According to ωB97X-D3(BJ), gaseous TiH(iPr)3 (name: hydridotriisopropyltitanium) has a Ti-H distance (center to ligand) of 1.738 Å, a shortest Ti-C distance (center to ligand) of 2.047 Å, a longest Ti-C distance (center to ligand) of 2.057 Å, a smallest C-Ti-C angle of 107 degrees, a largest C-Ti-C angle of 111 degrees and a smallest C-Ti-H angle of 108 degrees.